{"formula": "Ru(0001) with an adatom", "case": "added Ru atom (originally bonded to 3 Ru) carrying 1 acac, simulation cell with a 1.57 nm² cross-section parallel to the surface", "xc": "r2SCAN+rVV10", "remark": "its electronic state is in doubt", "Bader charge of the Ru atom [e]": 0.52, "total Bader charge of the ligands [e]": -0.57, "outward displacement of the Ru atom [Å]": 0.00, "length of the Ru atom's shortest bond to the surface [Å]": 2.35, "number of the Ru atom's remaining bonds to the surface": 3}